Simulation summary

Task: estimate the BEEF-vdW result for La2CI2 (P-3m1).
Answer: electron effective mass 0.66 mₑ

Q: What does r²SCAN+D3(BJ) give for beta-KrF2 (at 1 GPa) (remark: doubtful)?
A: The electron effective mass is 1.00 mₑ.

Task: estimate the DFT-r2SCAN result for In2AlN3 (P3m1) (+1.5% uniaxial deformation along [0001]).
Answer: electron effective mass 0.11 mₑ

Task: estimate the DFT-r2SCAN result for wurtzite BeO (under uniaxial strain of -3.6% in the [1-100] direction, other dimensions fixed).
Answer: electron effective mass 0.61 mₑ

Task: estimate the DFT-r2SCAN result for TlLuTe2 (P63/mmc).
Answer: electron effective mass 0.30 mₑ

Q: What does DFT (LDA) give for CFN (Imm2)?
A: The electron effective mass is 0.83 mₑ.

Q: What does WC give for KClF6 (R-3m) (remark: doubtful)?
A: The electron effective mass is 2.05 mₑ.

Q: What does DFT-HSE06 give for GaAlBSb3 (Cm)?
A: The electron effective mass is 0.22 mₑ.

Task: estimate the DFT-PBEsol result for Mg2SbN3 (C2/c).
Answer: electron effective mass 0.20 mₑ

Q: What does DFT-r2SCAN give for ordered Hf0.75Ti0.25O2 (Cmmm) (in the unit cell of Hf3ZrO8)?
A: The electron effective mass is 1.63 mₑ.

Q: What does HSE06+D3 give for PF3 (Ama2) (at 8 GPa) (remark: doubtful)?
A: The electron effective mass is 2.03 mₑ.

Task: estimate the SCAN result for cubic K2SnBr6 (Fm-3m).
Answer: electron effective mass 0.34 mₑ